Calculated properties

tetragonal Zn₅Cu₄ [I4/mmm, No. 139] was studied in GGA-PBEsol, where its formation energy equals -0.08 eV per atom.
Within LDA, monoclinic HgSnPb₂Te₄ [P2/m, No. 10] (remark: doubtful: it includes the strain energy of another functional's geometry) is found to have a formation energy of -0.22 eV per atom.
orthorhombic TaY₂As₃O [Immm, No. 71] was studied in SevenNet-0 (machine-learned potential), where its formation energy equals -1.33 eV per atom.
orthorhombic AgHg₃ [Pmm2, No. 25] was studied in WC (remark: doubtful: it relaxed to a cell whose proportions differ from the given one's by over 8%), where its formation energy equals -0.10 eV per atom.
Within r²SCAN, orthorhombic Sn₂Fe [Fmmm, No. 69] (remark: doubtful: it includes the strain energy of another functional's geometry) is found to have a formation energy of 0.14 eV per atom.
LaLu2TaO7 [Cmcm] was studied in GGA-PBEsol, where its formation energy equals -3.49 eV per atom.
rhombohedral Ge₃Si₆C [R3m, No. 160] was studied in r²SCAN, where its formation energy equals 0.22 eV per atom.
Within GAM, trigonal AlIn₂N₂As [P3m1, No. 156] is found to have a formation energy of 0.29 eV per atom.
tetragonal Al₂Ir₂Co [I4/mmm, No. 139] was studied in GGA-PBEsol, where its formation energy equals -0.25 eV per atom.
monoclinic Ge₅Se₇ [C2/m, No. 12] was studied in GGA-PBEsol, where its formation energy equals -0.18 eV per atom.
tetragonal GaMnNb [I4mm, No. 107] was studied in GGA-PBEsol, where its formation energy equals -0.15 eV per atom.
Within r²SCAN+D3(BJ), hexagonal ReSTe [P6₃mc, No. 186] is found to have a formation energy of -0.08 eV per atom.
Within GGA-PBEsol, tetragonal TiZrBa₂O₆ [P4/mmm, No. 123] is found to have a formation energy of -3.33 eV per atom.
tetragonal Bi₂Cu₂YTe₂O₄ [I4/mmm, No. 139] was studied in HSE06+D3(BJ) (remark: doubtful: it includes the strain energy of another functional's geometry), where its formation energy equals -1.47 eV per atom.
trigonal Zn₂TlCsP₂ [P3̄m1, No. 164] was studied in MS-B86bl, where its formation energy equals -0.18 eV per atom.
Within SevenNet-l3i5+D3(BJ) (machine-learned potential), monoclinic Se₂Br [C2/m, No. 12] (remark: doubtful: it relaxed to a cell whose proportions differ from the given one's by over 8%) is found to have a formation energy of -0.16 eV per atom.
Within AM05, orthorhombic GaB₃N₃P [Amm2, No. 38] (remark: doubtful: it includes the strain energy of another functional's geometry) is found to have a formation energy of -0.33 eV per atom.
Within r²SCAN, HfTiZr2Te8 [C2] (remark: doubtful: it includes the strain energy of another functional's geometry) is found to have a formation energy of -0.98 eV per atom.
Within r²SCAN, hexagonal Ga₂Ir₃Sr [P6/mmm, No. 191] is found to have a formation energy of -0.56 eV per atom.
Y3Mg4Al2 [C2/m] was studied in LDA, where its formation energy equals -0.22 eV per atom.
Within GGA-PBEsol, triclinic GaAlCs₂C₄O₁₂ [P1̄, No. 2] is found to have a formation energy of -1.87 eV per atom.
Within PET-OMAD-S (machine-learned potential), rhombohedral Sn₄HgPt₂ [R3̄m, No. 166] is found to have a formation energy of -0.39 eV per atom.
Within AM05, tetragonal GaCu₈ [I4/mmm, No. 139] (remark: doubtful: it includes the strain energy of another functional's geometry) is found to have a formation energy of -0.06 eV per atom.
Within GGA-PBEsol, rhombohedral Ir₃PdGeSi₃ [R3, No. 146] is found to have a formation energy of -0.50 eV per atom.